Computed values

compound  symmetry  method  result  measured
Ga5TlHg2Ac2  #115  r²SCAN  mass density 9.85 g/cm^3; energy relative to competing phases 37 meV per atom; cohesive energy 2.89 eV atom⁻¹; total density of states (TDOS) at E_F 0.14 per eV per atom  -
KH2Cl3  Imm2  r2SCAN+rVV10  mass density 1.84 g/cm^3; energy relative to competing phases 8 meV per atom; cohesive energy 2.79 eV atom⁻¹  -
CuLi3O2  #72  r²SCAN  mass density 3.52 g/cm^3; energy relative to competing phases 20 meV per atom; cohesive energy 4.00 eV atom⁻¹  -
PbCN2  #62  r2SCAN+rVV10  mass density 6.61 g/cm^3; energy relative to competing phases 53 meV per atom; cohesive energy 5.07 eV atom⁻¹  density = 6.8 g/cm³
Pb2ScLu3Te2  #166  r²SCAN  mass density 9.10 g/cm^3; energy relative to competing phases 28 meV per atom; cohesive energy 4.37 eV atom⁻¹; total density of states (TDOS) at E_F 0.15 per eV per atom  -
Bi2LaO4I  #123  r2SCAN+rVV10  mass density 8.05 g/cm^3; cohesive energy 4.88 eV atom⁻¹  -
KCrHfS4  P2/m  r²SCAN  mass density 3.87 g/cm^3; cohesive energy 4.77 eV atom⁻¹  -
HgSr2O2I2  #12  r2SCAN+rVV10  mass density 6.09 g/cm^3; energy relative to competing phases -82 meV per atom; cohesive energy 3.90 eV atom⁻¹  -
FeNi4Li4O9  #12  r2SCAN+U  mass density 5.02 g/cm^3; energy relative to competing phases 34 meV per atom; total density of states (TDOS) at E_F 0.10 per eV per atom  -
Tc2SrP2  #139  GGA-PBEsol  mass density 6.48 g/cm^3; total density of states (TDOS) at E_F 0.89 per eV per atom  -
AgCl  P63/mmc  r2SCAN+rVV10  mass density 5.66 g/cm^3; energy relative to competing phases 9 meV per atom; cohesive energy 2.91 eV atom⁻¹  AgCl (Fm-3m): cohesive energy = 127 kcal/mol; AgCl (cerargyrite, Fm-3m): density = 5.56 g/cm³ (given as specific gravity)
ScZrN2  I41/amd  r²SCAN  mass density 5.83 g/cm^3; energy relative to competing phases -5 meV per atom; cohesive energy 6.93 eV atom⁻¹; total density of states (TDOS) at E_F 0.24 per eV per atom  -
SmRbTe2  #166  r2SCAN+rVV10  mass density 5.34 g/cm^3; energy relative to competing phases -149 meV per atom  -
Cu2Pt4IrRh2  #71  GGA-PBEsol  mass density 17.38 g/cm^3; total density of states (TDOS) at E_F 1.22 per eV per atom  -
K8Li6Be6GeF30  P3  r2SCAN+rVV10  mass density 2.52 g/cm^3; energy relative to competing phases 28 meV per atom; cohesive energy 4.67 eV atom⁻¹  -
KPd3P4  P6/mmm  r²SCAN  mass density 4.53 g/cm^3; energy relative to competing phases 103 meV per atom; cohesive energy 3.78 eV atom⁻¹; total density of states (TDOS) at E_F 0.35 per eV per atom  -